Computed values

tolovkite (IrSbS), temperature: 300 by hybrid DFT (HSE06) -> lattice thermal conductivity along c at 300 K by the Boltzmann equation in HSE06 30.51 W/(m K)
Sr3AgHClF3 (Imm2, orthorhombic), (107) slab by DFT (r2SCAN) (remark: may be polar) -> surface energy 0.43 J/m2
Mg4Zr3N7 (R3, rhombohedral) by DFT (r2SCAN) -> resistivity at 300 K 63.7 μΩ cm
NaCaTiV3Co4Sb6 (Pm, monoclinic) by DFT (r2SCAN) -> density 6.48 g/cm³, energy above competing phases 41 meV/atom, cohesive energy 3.91 eV/atom, states at Fermi level 0.00 per eV per atom